DFT results

Task: estimate the HSE06-D3(BJ)//r2SCAN+rVV10 result for an inhibitor layer of phenylphosphonic acid (bound by PhPO3H2 + OH* → PC6H5O3* + H* + H2O) on amorphous HfO<sub>2</sub> film surface with an areal OH density of 6.7/nm² (slab cell with a surface area of 1.19 nm²) (remark: r2SCAN+rVV10 missed its lab check on layers' densities and losses; one patch of a glass that a learned potential made; the first product reacted further).
Answer: saturation coverage, until sites run out or further molecules gain over 1.0 eV less than the first 2.5 molecules per nm²

Q: What does rev-vdW-DF2//r2SCAN+rVV10 give for an inhibitor layer of pivalic acid (bound by tBuCOOH → C5H9O2* + ½ H2) on bare (0001) face of ruthenium (slab cell with a surface area of 1.57 nm²) (remark: r2SCAN+rVV10 missed its lab check on layers' densities and losses)?
A: The saturation coverage, until sites run out or further molecules gain over 1.3 eV less than the first is 3.8 molecules per nm².

Q: What does optB88-vdW//r2SCAN+rVV10 give for an inhibitor layer of butanethiol (bound by BuSH + OH* → C4H9S* + H2O) on amorphous Ta2O5 with 4.7 OH per nm² (1.27 nm² cell) (remark: r2SCAN+rVV10 missed its lab check on layers' densities and losses; one patch of a glass that a learned potential made; the full layer is unfavourable at 200 °C and 100 Pa; the slab has a lower form)?
A: The saturation coverage, until sites run out or further molecules gain over 0.6 eV less than the first is 3.1 molecules per nm².

Task: estimate the r2SCAN+rVV10 result for an inhibitor layer of acetylacetone (enol) (bound by Hacac + OH* → C5H7O2* + H2O) on amorphous Al2O3 with 7.2 OH per nm² (1.11 nm² cell) (remark: this method missed its lab check on layers' densities and losses; one patch of a glass that a learned potential made; the slab has a lower form).
Answer: saturation coverage, until sites run out or further molecules gain over 0.8 eV less than the first 3.6 molecules per nm²

Task: estimate the r2SCAN+rVV10 result for an inhibitor layer of trichloro(propyl)silane (bound by Si(nPr)Cl3 → SiC3H7Cl2* + Cl*) on bare (111) face of copper (slab cell with a surface area of 1.48 nm²) (remark: this method missed its lab check on layers' densities and losses).
Answer: saturation coverage, until sites run out or further molecules gain over 0.5 eV less than the first 2.0 molecules per nm²

Q: What does rev-vdW-DF2//r2SCAN+rVV10 give for an inhibitor layer of 3-hexyne (bound by hexyne → C6H9* + ½ H2) on bare (110) face of molybdenum (slab cell with a surface area of 1.54 nm²) (remark: r2SCAN+rVV10 missed its lab check on layers' densities and losses)?
A: The saturation coverage, until sites run out or further molecules gain over 2.0 eV less than the first is 3.3 molecules per nm².

Task: estimate the rev-vdW-DF2//r2SCAN+rVV10 result for an inhibitor layer of aniline (bound by aniline → C6H6N* + H*, opening a bond of the surface) on (2×1)-reconstructed Si<sub>0.5</sub>Ge<sub>0.5</sub>(100) with each dimer atom capped by one H (slab cell with a surface area of 1.22 nm²) (remark: r2SCAN+rVV10 missed its lab check on layers' densities and losses; this layer may not form).
Answer: saturation coverage, until sites run out or further molecules gain over 0.5 eV less than the first 3.3 molecules per nm²

Q: What does HSE06-D3(BJ)//r2SCAN+rVV10 give for an inhibitor layer of aniline (bound by aniline + OH* → C6H6N* + H2O) on amorphous WO3 with 4.1 OH per nm² (a model of tungsten's native oxide) (1.46 nm² cell) (remark: r2SCAN+rVV10 missed its lab check on layers' densities and losses; one patch of a glass that a learned potential made; this layer may not form)?
A: The saturation coverage, until sites run out or further molecules gain over 0.5 eV less than the first is 2.7 molecules per nm².

Q: What does optB88-vdW//r2SCAN+rVV10 give for an inhibitor layer of butyl(dimethylamino)dimethylsilane (bound by SiMe2(nBu)(NMe2) → SiC8H20N* + ½ H2) on bare (110) face of tungsten (slab cell with a surface area of 1.48 nm²) (remark: r2SCAN+rVV10 missed its lab check on layers' densities and losses)?
A: The saturation coverage, until sites run out or further molecules gain over 1.5 eV less than the first is 2.7 molecules per nm².

Task: estimate the HSE06-D3(BJ)//r2SCAN+rVV10 result for an inhibitor layer of acetylacetone (enol) (bound by Hacac + OH* → C5H7O2* + H2O) on amorphous TiO<sub>2</sub> film surface with an areal OH density of 4.1/nm² (slab cell with a surface area of 1.46 nm²) (remark: r2SCAN+rVV10 missed its lab check on layers' densities and losses; one patch of a glass that a learned potential made; sensitive to the site).
Answer: saturation coverage, until sites run out or further molecules gain over 1.0 eV less than the first 2.0 molecules per nm²

Q: What does optB88-vdW//r2SCAN+rVV10 give for an inhibitor layer of butylphosphonic acid (bound by BuPO3H2 + OH* → PC4H10O3* + H2O) on m-ZrO<sub>2</sub>(-111) hydroxylated with 4.5 bridging OH nm⁻² (slab cell with a surface area of 1.33 nm²) (remark: r2SCAN+rVV10 missed its lab check on layers' densities and losses)?
A: The saturation coverage, until sites run out or further molecules gain over 1.0 eV less than the first is 4.5 molecules per nm².

Q: What does optB88-vdW//r2SCAN+rVV10 give for an inhibitor layer of thiophene (bound by thiophene → C4H3S* + ½ H2) on bare TiN(100) (1.78 nm² cell) (remark: r2SCAN+rVV10 missed its lab check on layers' densities and losses; its electronic state is in doubt; this layer may not form)?
A: The saturation coverage, until sites run out or further molecules gain over 0.5 eV less than the first is 3.9 molecules per nm².

Task: estimate the ωB97M-V//r2SCAN+rVV10 result for an inhibitor layer of imidazole (bound by imidazole → imidazole*) on amorphous SiO<sub>2</sub> film surface with an areal OH density of 4.1/nm² (slab cell with a surface area of 1.45 nm²) (remark: r2SCAN+rVV10 missed its lab check on layers' densities and losses; one patch of a glass that a learned potential made; the slab has a lower form; this layer may not form).
Answer: saturation coverage, until sites run out or further molecules gain over 0.5 eV less than the first 4.8 molecules per nm²

Q: What does HSE06-D3(BJ)//r2SCAN+rVV10 give for an inhibitor layer of butanethiol (bound by BuSH + OH* → C4H9S* + H2O) on amorphous InGaZnO<sub>4</sub> film surface with an areal OH density of 6.9/nm² (slab cell with a surface area of 1.16 nm²) (remark: r2SCAN+rVV10 missed its lab check on layers' densities and losses; one patch of a glass that a learned potential made; the slab has a lower form)?
A: The saturation coverage, until sites run out or further molecules gain over 1.0 eV less than the first is 5.2 molecules per nm².

Task: estimate the optB88-vdW//r2SCAN+rVV10 result for an inhibitor layer of butanethiol (bound by BuSH + OH* → C4H9S* + H2O) on hydroxylated w-ZnO(0001) with 5.6 bridging OH nm⁻² (slab cell with a surface area of 1.44 nm²) (remark: r2SCAN+rVV10 missed its lab check on layers' densities and losses).
Answer: saturation coverage, until sites run out or further molecules gain over 1.0 eV less than the first 5.5 molecules per nm²

Q: What does ωB97M-V//r2SCAN+rVV10 give for an inhibitor layer of butanoic acid (bound by nPrCOOH + NH2* → C4H7O2* + NH3) on NH<sub>2</sub>/NH-terminated amorphous Si<sub>3</sub>N<sub>4</sub> (4.3 NH<sub>2</sub>/nm², 4.3 NH/nm²) (slab cell with a surface area of 1.16 nm²) (remark: r2SCAN+rVV10 missed its lab check on layers' densities and losses; one patch of a glass that a learned potential made; the slab has a lower form)?
A: The saturation coverage, until sites run out or further molecules gain over 0.6 eV less than the first is 4.3 molecules per nm².

Q: What does ωB97M-V//r2SCAN+rVV10 give for an inhibitor layer of butanal (bound by butanal → C4H8O*) on amorphous MoO<sub>3</sub> with an OH density of 4.1 nm⁻², as a model of native Mo oxide (slab cell with a surface area of 1.46 nm²) (remark: r2SCAN+rVV10 missed its lab check on layers' densities and losses; one patch of a glass that a learned potential made; some protons have moved; this layer may not form)?
A: The saturation coverage, until sites run out or further molecules gain over 0.5 eV less than the first is 4.8 molecules per nm².

Task: estimate the rev-vdW-DF2//r2SCAN+rVV10 result for an inhibitor layer of (dimethylamino)trimethylsilane (bound by SiMe3(NMe2) + H* → SiC3H9* + C2H7N) on disordered RuO<sub>2</sub> layer on Ru(0001), with 3.8 OH per nm² (a model of ruthenium's native oxide) (slab cell with a surface area of 1.57 nm²) (remark: r2SCAN+rVV10 missed its lab check on layers' densities and losses; its electronic state is in doubt; one patch of a glass that a learned potential made).
Answer: saturation coverage, until sites run out or further molecules gain over 0.7 eV less than the first 2.5 molecules per nm²

Task: estimate the RPBE//r2SCAN+rVV10 result for an inhibitor layer of (dimethylamino)trimethylsilane (bound by SiMe3(NMe2) → SiC5H14N* + ½ H2) on bare (010) surface plane of NiSi (Pnma indexing, shortest cell edge along b) (slab cell with a surface area of 1.13 nm²) (remark: r2SCAN+rVV10 missed its lab check on layers' densities and losses; another form might fill its gaps; the full layer is bonded otherwise than a lone molecule; the slab has a lower form).
Answer: saturation coverage, until sites run out or further molecules gain over 0.5 eV less than the first 0.9 molecules per nm²

Task: estimate the RPBE//r2SCAN+rVV10 result for an inhibitor layer of butanethiol (bound by BuSH → C4H9S* + ½ H2) on bare Co(0001) (1.47 nm² cell) (remark: r2SCAN+rVV10 missed its lab check on layers' densities and losses).
Answer: saturation coverage, until sites run out or further molecules gain over 1.5 eV less than the first 6.1 molecules per nm²